Computed values

r2SCAN with HSE06 band edges predicts that a native O interstitial in X2-Y2SiO5 (remark: further charges may be stable) has a zero-phonon transition energy for electron capture by the q = 0 defect of 3.49 eV and a reorganization energy for electron capture by the q = 0 defect of 3.52 eV.
r2SCAN with HSE06 band edges gives N on O's site in rhombohedral LaOF (R-3m) a zero-phonon transition energy for electron capture by the q = 0 defect of 3.71 eV, a reorganization energy for electron capture by the q = 0 defect of 1.08 eV, a mean phonon energy Eph for capture of an electron by the 0 charge state of 43 meV, a Huang–Rhys factor (lower bound) for electron capture in the 0 charge state of 25.3, a configuration-coordinate crossing-point barrier for electron capture by the 0 charge state of 1.60 eV and a photoluminescence peak energy for radiative recombination of a conduction-band electron with the defect in charge state 0 of 2.63 eV.
r2SCAN with HSE06 band edges predicts that a Zr substitutional on La in La3AgSiS7 (P6_3) (remark: further charges may be stable) has a ZPL energy for hole capture by the 0 charge state of 2.11 eV, a reorganization energy for hole capture by the q = 0 defect of 0.40 eV, an average phonon energy ⟨ħω⟩ for hole trapping at a defect of charge 0 of 26 meV, a Huang–Rhys factor (lower bound) for hole capture in the 0 charge state of 15.3, a classical hole capture barrier (q = 0) of 1.85 eV and a PL band maximum ħω_max for radiative capture of a VBM hole in charge state 0 of 1.71 eV.
r2SCAN with HSE06 band edges gives a native F interstitial in SrZnF4 (I4_1/a) (remark: further charges may be stable) a zero-phonon transition energy for electron capture by the q = 0 defect of 4.76 eV, a reorganization energy for electron capture by the q = 0 defect of 1.84 eV, a mean phonon energy Eph for capture of an electron by the 0 charge state of 60 meV, a Huang–Rhys factor (lower bound) for electron capture in the 0 charge state of 30.8, a configuration-coordinate crossing-point barrier for electron capture by the 0 charge state of 1.16 eV and a photoluminescence peak energy for radiative recombination of a conduction-band electron with the defect in charge state 0 of 2.92 eV.